First-principles data

We ran DFT (PBEsol) on Hf2TaNb3N6 (R32) and found that its density of states N(E) averaged over approximately E_F ± 0.4 eV is 0.312 states/eV per atom, its Hill shear modulus is 192.4 GPa, its polycrystalline Young's modulus (Hill) is 480.9 GPa, its C11 is 592.4 GPa, its C12 is 198.8 GPa and its C13 is 166.4 GPa.
When paramontroseite VO2 (Pnma) (+2% biaxial strain in the (001) plane, other dimensions held) is calculated with HISS (remark: doubtful), the calculated energy band gap is 2.34 eV. As measured, unstrained VO2 (phase not stated) has a band gap of 0.67 eV (semiconducting state, below transition).